Computed values

When the (C_O–N_O) defect complex in bixbyite indium oxide (No. 206) (charge +3, C1 symmetry, local vibrational mode: the 3rd highest of 7) is calculated with DFT-r2SCAN (remark: its lab check passed, but had no case like this), the harm. freq. is 992 1/cm, the localised-mode wavenumber in the harmonic approximation for ¹⁵N rather than ¹⁴N on the defect's N site is 984 1/cm and the ω_harm (¹²C → ¹³C at the defect's C) is 988 1/cm.
We ran r²SCAN-D4//ωB97X-D3(BJ) on the gas-phase dissociative ionization e⁻ + SiMe2(NEt2) → SiMe2 + NEt2⁺ (rearranged) + 2 e⁻ (remark: not checked against measurements) and found that its thermodynamic threshold energy at 0 K is 8.19 eV.
When the (N_C–N_i) defect complex in 4H-silicon carbide (No. 186) (4H polytype, charge +1, spin 1/2, on the quasi-cubic site of C, about Cs symmetry, nucleus: Si with 1 N at 1.72 Å and 3 C at 1.84 to 1.90 Å, 2.51 Å from the atom with the most spin) is calculated with DD-PBE0 on HSE06 geometries (remark: the isotropic part lacks core polarization), the ²⁹Si isotropic hf coupling (A_xx + A_yy + A_zz)/3 is -71.9 MHz and the ²⁹Si anisotropic HFCC A_aniso (A∥ = A_iso + 2A_aniso) is -4.57 MHz.
When the reaction [C6H5N]H* + Mo(NtBu)2(NMe2)2 → [C6H5N]Mo(NtBu)2(NMe2)* + HNMe2 (Mo(NtBu)2(NMe2)2 = bis(tert-butylimido)bis(dimethylamido)molybdenum) at a full inhibitor layer of aniline (bound by aniline + OH* → C6H6N* + H2O; 4.5 per nm²), less one molecule per cell, on amorphous Al2O3 surface bearing 7.2 OH groups per nm² (1.11 nm² cell) is calculated with optB88-vdW//r²SCAN+rVV10 (remark: not checked against measurements; one patch of a glass that a learned potential made; the slab has a lower form), the TS energy relative to separated reactants is 1.56 eV, the reaction energy to the adsorbed products, relative to the separated reactants is 1.17 eV and the net reaction energy with reactants and products at infinite separation is 1.09 eV.
When a Mo atom (in Cl4Mo; bonded to 4 Cl, and to N of the surface) of the adsorbed product of the step N-H* + MoCl5 → N-MoCl4* + HCl on β-Si3N4(0001) (6.0 NH2/nm², 6.0 NH/nm²) (coverage 0.67 per nm²) is calculated with PBEsol ΔSCF on r²SCAN+rVV10 geometries (remark: its lab check passed, but had no case like this; its calibration, in a metal, may not carry over; the product may have lower forms; about the mean of a spin-split line; functionals disagree widely; less sure for a transition metal in a compound), the E_B(Mo 3d5/2) (adsorbate-free surface E_vac = 0, calibrated to one experimental line) is 233.86 eV.
We ran binary-encounter-Bethe (BEB) theory on Hartree-Fock orbitals with an ωB97M-V threshold on gaseous Ta(NEt2) (name: (diethylamido)tantalum) (remark: not checked against measurements; its ionization threshold is unsure; Hartree-Fock's electronic state may differ from DFT's) and found that its rate coefficient for ionization by electron impact (Maxwell–Boltzmann distribution, k_BT_e = 2 eV) is 2e-15 m³/s, its rate coefficient for ionization by electron impact (Maxwell–Boltzmann distribution, k_BT_e = 3 eV) is 9.5e-15 m³/s, its rate coefficient for ionization by electron impact (Maxwell–Boltzmann distribution, k_BT_e = 5 eV) is 4.1e-14 m³/s and its rate coefficient for ionization by electron impact (Maxwell–Boltzmann distribution, k_BT_e = 10 eV) is 1.6e-13 m³/s.
When a Zr_i center in monoclinic zirconia (No. 14) (charge -1, spin 1/2, about C1 symmetry, nucleus: Zr with 6 O at 2.13 to 2.48 Å and 2 Zr at 2.63 to 2.67 Å, part of the defect, 2.67 Å from the atom with the most spin) is calculated with DFT-HSE06 (remark: hardly checked against measurements for such a metal; the orbital term is left out, and may be large; the isotropic part lacks core polarization), the anisotropic component (A∥ − A_iso)/2 of the ⁹¹Zr hyperfine tensor is -27.8 MHz.
We ran DFT-r2SCAN on a Zn atom (bonded to 4 O; 3.64 Å from the defect) at an O vacancy (charge 0; the missing O was bonded to 2 In and 1 Ga; nearest metals Ga at 1.7 Å, In at 2.0 Å, In at 2.5 Å, Zn at 2.9 Å and In at 3.0 Å) in amorphous InGaZnO4 (cooled at 270 K/ps) (remark: such values missed their lab check; a learned potential made the glass) and found that its ⁶⁷Zn quadrupolar coupling constant C_Q is 43.5 MHz and its electric field gradient asymmetry parameter is 0.75.
We ran DFT-PBEsol on wurtzite GaN with Sc on 41.7% of the cation sites, with the dopants filling adjacent basal planes in turn (stress-free, Ga28Sc20N48 cell) (remark: the same calculation in r2SCAN+rVV10 missed its lab check) and found that its optical dielectric constant normal to the c-axis is 6.43 and its optical dielectric constant along the c-axis is 6.45.
When H3O⁺-mediated In–P bond hydrolysis in In(OH)2(H2O)–PH2 (InP cluster model) in aqueous solution (3 further explicit waters, etchant at 1 mol/L, hydrolysis) is calculated with ωB97M-V/SMD//B3LYP-D4 (remark: this method missed its lab check; includes the metal's uptake of water; the metal may hold too few waters), the Gibbs energy change ΔG for forming the prereaction complex from the separated reactants at 25 °C is -38.7 kJ mol⁻¹, the free energy of TS1 (H transfer) relative to isolated reactants at 25 °C is 63.1 kJ mol⁻¹, the G_rel of the intermediate (bond retained, no new ligand but H₂O on the metal, T = 25 °C, isolated reactants as zero) is 2.8 kJ mol⁻¹, the ΔG of TS2 vs. separated reactants (In–P cleavage, 25 °C) is 6.0 kJ mol⁻¹ and the G_rel of the product complex (25 °C, reference: infinitely separated reactants) is 2.1 kJ mol⁻¹.
When an adatom of niobium on the D022-ordered Al3Nb(001) surface terminated by aluminum (ideal cut, lowest-energy termination) is calculated with DFT-PBEsol (remark: the same calculation in r2SCAN missed its lab check on pure metals' adatoms; its lowest form is Nb on Al's site plus Al adatom; this ideal face wouldn't be stable in equilibrium), the migration activation energy is 2.58 eV, the total activation energy of diffusion (E_form + E_mig), stoichiometric crystal at 300 °C is 3.81 eV and the saddle-point energy relative to the unreconstructed defect is 1.02 eV.
We ran r²SCAN with spin–orbit coupling + Boltzmann transport with a constant mean free path on B2 TiRu (No. 221) (r2SCAN structure) (remark: the same calculation in r2SCAN missed its lab check) and found that its ordinary R_H at 295 K (low-field limit, negative if electron-like) is 2.18 ×10⁻¹⁰ m³/C.
When a C atom (in C2H6Si; bonded to 3 H and Si; one of 2 alike) of the adsorbed product of the step SiMe3* → SiMe2* + Me* (earlier: SiMe3(NMe2) dissociates at its bond to NMe2) on clean Ir(111) surface (coverage 0.98 per nm²) is calculated with r²SCAN+rVV10 (remark: the product may have lower forms), the shortest C-H bond distance is 1.09 angstrom, the length of the longest carbon–hydrogen bond is 1.10 angstrom, the d(C–Si) is 1.89 angstrom and the z coordinate relative to the highest non-hydrogen atom of the slab without adsorbate is 3.1 angstrom.
When a Ga atom (neighbours O at 1.85, 1.86 and 1.88 Å; H at 1.70 Å; nearest metal Ga at 3.14 Å; 1.7 Å from the defect) at an O vacancy holding one H (charge +1; as H on metal; the missing O was bonded to 2 Ga and 1 Zn; nearest metals Ga at 1.8 Å, Ga at 2.1 Å, Ga at 3.2 Å, Zn at 3.4 Å and Zn at 3.4 Å) in amorphous In-Ga-Zn oxide (In:Ga:Zn = 1:1:2) is calculated with LAK ΔSCF on r²SCAN geometries (remark: not checked against measurements; a learned potential made the glass; includes a lasting rearrangement of the glass; without the cell's charged background, about 0.2 eV higher per unit of positive charge), the gallium 2p core-level binding energy minus its mean value in the film without defects is 0.60 eV.
When the dissociation AlH2(Me-amd)* → AlH2* + Me-amd* on the Al/Sc-terminated Al3Sc(111) surface (Me-amd: N,N'-dimethylacetamidinate) is calculated with r²SCAN+rVV10//rev-vdW-DF2 (remark: the same calculation in rev-vdW-DF2 missed its lab check; DFT didn't follow the whole path), the forward activation barrier from the adsorbed reactant is 0.38 eV and the apparent activation energy relative to the gas-phase reactant is -1.18 eV.
When the reaction Ni(CO)4* → Ni(CO)3* + CO* on Ni/Si-terminated NiSi(111) is calculated with harmonic transition-state theory on RPBE//rev-vdW-DF2 (remark: the reactant is unbound in this method, so this means little), the lg(k_fwd/s⁻¹) at 200 °C is 10.9, the lg(k_fwd/s⁻¹) at 300 °C is 11.3 and the lg(k_fwd/s⁻¹) at 400 °C is 11.5.
We ran r²SCAN+rVV10 on a 3-atom Pd cluster on Ru(0001), with a full layer of H in fcc hollows (lowest form found, including any reaction with the surface) (remark: this method missed its lab check; it reacts with the surface, and a lower structure may well be missing; this method wrongly makes the bulk metal magnetic) and found that its E_form per atom (vs. bulk metal) is 0.50 eV.
When the gas-phase dissociation InMe2(GeH3) → InMe(GeH3) + CH3 is calculated with CCSD(T)//ωB97X-D3(BJ) (remark: not checked against measurements), the energy required to break the bond at T = 0 K is 2.67 eV.
We ran ωB97M-V/SMD//B3LYP-D4 on the aqueous-phase scission of the Si-O linkage by HF in the Si(CH3)(OH)2-OH cluster representing a low-κ SiCOH dielectric (3 further explicit waters, etchant at 1 mol/L, associative path) (remark: this method missed its lab check) and found that its Gibbs free energy barrier at 25 °C (largest rise from the reactants or any preceding minimum) is 73.7 kJ mol⁻¹, its base-10 logarithm of the per-bond Eyring rate in s⁻¹ at 25 °C and an etchant concentration of 1 mol L⁻¹ is -0.1 and its per-bond log_10(k_TST/L mol⁻¹ s⁻¹) at 25 °C in the dilute limit is -0.1.
We ran rev-vdW-DF2 on the reaction Co(CH2CHCH2)* + H* → Co* + CH3CHCH2* on Co(0001) and found that its d(Co–C) at the transition state for the bond being cleaved is 3.40 angstrom, its C–H distance in the transition state, forming bond is 1.46 angstrom, its rigid-slab imaginary frequency at the first-order saddle point, given as a positive number is 883 1/cm, its q_Bader(ads) at the TS is -0.47 e and its ZPE correction to E_a,fwd is -0.02 eV.
When a T-phase (P42/nmc) HfO2 (110) film with 2 layers of metal ions and vacuum on both sides (indexed on a 3.6 × 3.6 × 5.2 Å cell, with 2 × (O replaced by 2 F) on each face per 26 Å² cell) is calculated with one-shot HSE06 on r²SCAN+rVV10 orbitals and geometries (remark: not checked against measurements), the energy of the parent bulk crystal relative to the bulk monoclinic (P21/c) phase is 155.5 meV per cation.
We ran r²SCAN+rVV10 on a C atom (bonded to 2 O and C, and to Si of the surface) of intact adsorbed acetic acid on clean C54-TiSi2(001) (coverage 0.64 per nm²) (remark: the thin slab distorts; the surface is metastable, as it has a lower form) and found that its shortest C-O bond distance is 1.42 angstrom, its length of the longest carbon–oxygen bond is 1.48 angstrom, its C–C bond length is 1.50 angstrom, its C(adsorbate)-Si(surface) bond distance is 1.98 angstrom and its z coordinate relative to the highest non-hydrogen atom of the slab without adsorbate is 1.7 angstrom.
We ran RPBE//rev-vdW-DF2 on cleavage of bromine from surface-bound SiHBr3, with SiHBr2 and Br both staying adsorbed, on TaSi2(10-12) terminated by silicon (remark: not checked against measurements) and found that its reaction energy relative to isolated adsorbed species, without coadsorbate interactions is -0.76 eV.
When GaN (P63mc) with Ge on 2.08% of the N sites (9.2×10²⁰ cm⁻³) (periodic array of neutral dopants, at the undoped r2SCAN lattice, no spin-orbit coupling) is calculated with DFT-r2SCAN (remark: not checked against measurements; the valence band edge is ill-defined), the doping-induced energy shift of the lowest VBM sublevel, majority spin is -0.142 eV, the majority-spin spectral weight of the lowest VBM sublevel is 71 %, the doping-induced energy shift of the second-lowest VBM sublevel, majority spin is 0.729 eV and the spectral weight of the second-lowest VBM-derived level (majority spin) is 23 %.
We ran RPBE on rescaled r²SCAN geometries on a N_i center in palladium (Pd) (No. 225) (another low site, N next to 6 Pd, 1.96 Å from the nearest ideal Pd site) (remark: not checked against measurements; run without spin, though r2SCAN would give the crystal moments) and found that its E − E_ref (no ZPE, ref. = most stable site in r2SCAN, with N adjacent to 4 Pd) is 0.03 eV.
We ran ωB97X-D3(BJ) on gaseous InH2(NMe3)⁺ (singlet, cation of: dihydrido(trimethylamine)indium) and found that its Hirshfeld charge of the indium atom is 0.70 e, its partial charge (Hirshfeld) per terminal H on the central In is -0.08 e and its Hirshfeld charge on the trimethylamine ligand is 0.46 e.
We ran B2GP-PLYP-D3(BJ)//ωB97X-D3(BJ) on the gas-phase dissociative electron attachment e⁻ + Ti(OMe)3 → Ti(OMe)2 + OCH3⁻ (remark: not checked against measurements) and found that its thermodynamic threshold energy at 0 K is 3.15 eV.
When Zr on In's site in wurtzite InN (P63mc) is calculated with DFT-HSE06 (remark: a further charge may be stable; this method missed its lab check), the most positive thermodynamically stable charge state is 1 e and the lowest value of q among the stable charge states is 0.00 e.
When the reaction Ga(OCH3)* + 2 F* → Ga vacancy + GaF2(OCH3)(g) at a top Ga atom (originally bonded to 5 F) on fivefold site on the (01-12) surface of GaF3 (2.01 nm² cell) is calculated with RPBE//r²SCAN+rVV10 (remark: not checked against measurements), the desorption energy of the volatile etch product is 2.46 eV.
We ran optB88-vdW//rev-vdW-DF2 on the Mo2N(001) slab (β phase, Mo/N termination) with COOH adsorbed (remark: the same calculation in rev-vdW-DF2 missed its lab check) and found that its E_f [H2O(g)/CH4(g)/H2(g) reference] is 0.28 eV.
When a Si atom (bonded to 4 C) of gaseous tetramethylsilane (SiMe4) (isolated molecule) is calculated with r²SCAN ΔSCF on r²SCAN+rVV10 geometries, the Si 2p3/2 core ionization energy (vacuum-level reference, calibrated using one measured peak) is 105.70 eV, the XPS chemical shift of Si 2p3/2 vs. Si bonded to 4 H in SiH4(g) is -1.40 eV, the Si 2p3/2 BE shift, initial-state part (reference: Si bonded to 4 H in gas-phase SiH4) is -0.81 eV and the screening term in ΔE_B(Si 2p3/2) relative to Si bound to 4 H in SiH4(g) is -0.59 eV.
When the conversion of adsorbed Si2H6 to 2 SiH3 adsorbates on the (210) surface of TiSi (Si-terminated, axis order b < c < a) is calculated with RPBE//rev-vdW-DF2, the apparent activation energy relative to the gas-phase reactant is -0.32 eV.